[DFT-r2SCAN] aluminum monoxycarbide [I-42d, No. 122], (102) surface plane: surface energy γ = 2.18 J m-2